AlGaCdSeS2Te in P1, No. 1
functional: HSE06
calculated band-gap energy: 2.55 eV

AuBa2O4 in I4/mmm, No. 139
functional: LDA
E_f: -2.05 eV per atom

Tl2SrO2 in R-3m, No. 166
functional: OFR2
conduction-band effective mass: 0.25 m0

Ge3Si7 in Imm2, +0.5% uniaxial strain along [010]
functional: HSE06
frequency of the lowest Γ-point optical mode (negative values denote imaginary frequencies): 85.04 cm-1

germanium (Ge) in P43212, No. 96
functional: Tersoff (force field)
E − E(diamond structure): 484.7 meV atom⁻¹

Cs2MgI2Cl2 in I4/mmm, -2.25% uniaxial strain along [100], other dimensions held
functional: r2SCAN
E_strain: 1.912 meV atom⁻¹
tension-positive uniaxial stress: -0.752 GPa

ZnCoLu in Imma, No. 74
functional: r2SCAN
frequency of the lowest Γ-point optical mode (negative values denote imaginary frequencies): 70.74 cm-1

ordered Cd0.2Mg0.8S0.8Se0.2 in I-4m2, No. 119, under biaxial strain of -4.5% in the (110) plane, other dimensions fixed
functional: r2SCAN
static dielectric constant κ: 6.3

IrNiSn4 in P4/mmm
functional: OFR2
E_f: -0.25 eV per atom

GaTi5 in Cmmm, No. 65
functional: HSE06
DOS near EF (about ±0.2 eV): 0.865 states/eV per atom
Hill shear modulus: 60.58 GPa
Young's modulus (Voigt–Reuss–Hill average): 156.4 GPa
Poisson's ratio (Voigt–Reuss–Hill average): 0.291
longitudinal acoustic velocity (polycrystalline average): 6.309 km/s
speed of sound (shear waves, polycrystal): 3.425 km/s

orthorhombic tridymite (silicon dioxide) in C2221, No. 20, -1% isotropic strain within the (100) plane
functional: rigid-ion Morse (force field)
E_strain: 0.858 meV atom⁻¹
⟨σ∥⟩ (tension positive): -0.852 GPa

TaNb2HfN4 in P3m1, No. 156
functional: r2SCAN
phonon-limited basal-plane resistivity at 300 K: 27.53 micro-ohm cm
e-ph resistivity at 300 K (I ∥ c): 147.4 micro-ohm cm
λ: 0.297
electron mean free path λ (300 K): 8.689 nm

Co4RhNb in F-43m, No. 216
functional: HSEsol
DOS near EF (about ±0.2 eV): 0.553 states/eV per atom
spin polarization ratio near the Fermi energy: -74.71 %
largest on-site spin moment: 2.126 Bohr magnetons

NbTiGeC in P-3m1, No. 164
functional: PET-OMat-S (machine-learned potential)
E_f: -0.69 eV per atom

ZrPt2Cu in I4/mmm
functional: rSCAN
remark: doubtful: it includes the strain energy of another functional's geometry
E_f: -0.89 eV per atom

PtIr5 in Cmmm, No. 65
functional: BLYP
DOS near EF (about ±0.2 eV): 1.039 states/eV per atom

NaIF6 in R-3, No. 148
functional: PBEsol+SOC
V/N: 18.7 Å³/atom

MnFe in Cmmm
functional: r2SCAN
remark: doubtful: it relaxed to a cell whose proportions differ from the given one's by over 8%
calculated band-gap energy: 0.00 eV

bismuth oxytelluride (Bi2O2Te) in I4/mmm, No. 139, +0.8% isotropic strain within the (001) plane
functional: r2SCAN
εzz (z normal to the (001) plane): -0.671 %

Al2In4NSb5 in Pm, No. 6
functional: WC
remark: doubtful: it includes the strain energy of another functional's geometry
E_f: 0.04 eV per atom

SnMn2CdO6 in R3, No. 146
functional: MACE-MPA-0 (machine-learned potential)
V/N: 12.0 Å³/atom

AuAgK6O2 in P-6m2, No. 187
functional: PBEsol
conduction-band effective mass: 0.70 m0

LaCu2AsP in I4mm
functional: SevenNet-0 (machine-learned potential)
remark: doubtful: it relaxed to a cell whose proportions differ from the given one's by over 8%
V/N: 17.7 Å³/atom

ordered Mg1.5Zn0.5SiO4 in R-3m, No. 166
functional: PBEsol
V/N: 9.5 Å³/atom